{"formula": "low-density a-InGaZnO4 containing one V_O, ρ = 5.53 g cm⁻³", "case": "mean over samples", "xc": "r2SCAN + transition-state theory", "remark": "a learned potential made the glass; not checked against measurements", "common logarithm of the defect's effective diffusion coefficient in cm² s⁻¹, 100 °C, E_F = E_C, trapping at charge 0 included": -20.4, "common logarithm of the defect's effective diffusion coefficient in cm² s⁻¹, 200 °C, E_F = E_C, trapping at charge 0 included": -16.4, "common logarithm of the defect's effective diffusion coefficient in cm² s⁻¹, 300 °C, E_F = E_C, trapping at charge 0 included": -13.9, "common logarithm of the defect's effective diffusion coefficient in cm² s⁻¹, 400 °C, E_F = E_C, trapping at charge 0 included": -12.1}